{"formula": "Pd3As", "sg": "I-4", "case": "-2% biaxial strain in the (001) plane", "xc": "DFT (r2SCAN)", "unit-cell edge length a [Å]": 9.872, "lattice parameter c [Å]": 4.995, "theoretical density [g/cc]": 10.76, "average distance from each atom to its closest neighbor [Å]": 2.484, "minimum distance from As to its nearest neighbors [Å]": 2.454, "distance from As to its farthest first-shell neighbor [Å]": 2.652, "measured": "unstrained Pd3As (DO_e, I-4): a = 9.986, c = 4.83 Å; unstrained Pd3As (Fe3P type, I-4): density = 10.91 g/cm³ (X-ray density)"}
{"formula": "Ge2ScSbTe5", "sg": "No. 8", "xc": "PET-OMat-S (machine-learned potential)", "remark": "without LO-TO splitting", "top zone-centre optical mode [1/cm]": 197}
{"formula": "ordered Mg0.25Cd0.25Zn0.5O", "sg": "No. 38", "case": "uniaxial [010] strain of -0.8%", "xc": "DFT-PBEsol", "remark": "without LO-TO splitting", "top zone-centre optical mode [1/cm]": 574}
{"formula": "Al3As2PO12", "sg": "C2", "case": "-1.6% uniaxial strain along [001]", "xc": "DFT-PBE", "unit-cell edge length a [Å]": 8.827, "lattice constant b [Å]": 5.179, "lattice parameter c [Å]": 11.18, "theoretical density [g/cc]": 2.950, "average distance from each atom to its closest neighbor [Å]": 1.666, "minimum distance from O to its nearest neighbors [Å]": 1.537}
{"formula": "HoOs2Ge2", "sg": "No. 139", "xc": "MACE-MPA-0 (machine-learned potential)", "elastic modulus C44 [GPa]": 49.19, "VRH Poisson's ratio": 0.331, "polycrystalline longitudinal sound velocity [km s⁻¹]": 4.226, "aggregate shear-wave velocity VS [km s⁻¹]": 2.122, "Debye temperature (elastic) [K]": 270.2}
{"formula": "Ag2VNbO6", "sg": "No. 225", "case": "lattice parameters set to Na2VNbO6 values", "xc": "MACE-MPA-0 (machine-learned potential)", "lowest zone-center optical phonon frequency (negative if imaginary) [1/cm]": -223.5}
{"formula": "ordered Sn0.25Ge0.5Si0.25O2", "sg": "No. 35", "xc": "DFT-PBEsol", "volume [Å^3/atom]": 9.7}
{"formula": "Ti2VMoSi4", "sg": "No. 25", "xc": "DFT-PBE", "theoretical density [g/cc]": 5.098, "average distance from each atom to its closest neighbor [Å]": 2.599, "avg. NN distance at the V site (10 neighbors) [Å]": 2.681}
{"formula": "Fe3Pb2", "sg": "No. 166", "xc": "DFT (LDA)", "magnetization M [μ_B/atom]": 1.31}
{"formula": "hcp calcium", "sg": "No. 194", "case": "relaxed from Cmcm", "xc": "DFT-PBE", "remark": "doubtful: it includes the strain energy of another functional's geometry", "energy relative to the face-centred cubic (fcc) structure [meV per atom]": -0.69}
{"formula": "Sr2NbWO6", "sg": "P4/m", "case": "at 12 GPa", "xc": "DFT (LDA)", "volume [Å^3/atom]": 11.6}
{"formula": "alpha-silicon nitride", "sg": "No. 159", "case": "uniaxial [0001] strain of -1.5%", "xc": "DFT-PBEsol", "unit-cell edge length a [Å]": 7.801, "lattice parameter c [Å]": 5.550, "theoretical density [g/cc]": 3.186, "average distance from each atom to its closest neighbor [Å]": 1.727, "minimum distance from Si to its nearest neighbors [Å]": 1.719, "distance from Si to its farthest first-shell neighbor [Å]": 1.746, "measured": "unstrained Si3N4 (α, P31c): a = 7.748 Å (X-ray diffraction), density = 3.18 g/cm³ (ceramic, sintered)"}
{"formula": "HfZr2S3Se3", "sg": "No. 156", "case": "uniaxial [11-20] strain of -3%", "xc": "r2SCAN+D3(BJ)", "calculated Eg (direct) [eV]": 1.244}
{"formula": "GaAlP2", "sg": "R3m", "xc": "PET-MAD-S 1.6 (machine-learned potential)", "volume [Å^3/atom]": 20.4}
{"formula": "TaTi3Si4", "sg": "No. 47", "case": "(100) biaxial strain, ε = -1.2%", "xc": "DFT (LDA)", "DOS within ~0.2 eV of EF [states/eV per atom]": 0.572, "E(ε) − E(0) [meV per atom]": 3.044, "average in-plane stress (σxx + σyy)/2 (tensile > 0) [GPa]": -2.679}
{"formula": "ordered Hf0.5Zr0.5S2", "sg": "No. 7", "xc": "TPSS", "remark": "doubtful: it includes the strain energy of another functional's geometry", "ΔEf [eV atom⁻¹]": -1.50}